Calculated properties

Formula & System & Functional & Remark & Electric quadrupole interaction constant C_Q(⁶⁷Zn) [MHz] & Electric field gradient asymmetry parameter \\
\hline
amorphous InGaZnO$_{4}$ cooled from the melt at 270 K/ps & Zn atom (bonded to 4 O at 1.92 to 2.02 Å) (the lower in coupling of 2 such), defect-free, quenched sample 1 & r2SCAN & such values missed their lab check; a learned potential made the glass & -20.7 & 0.69 \\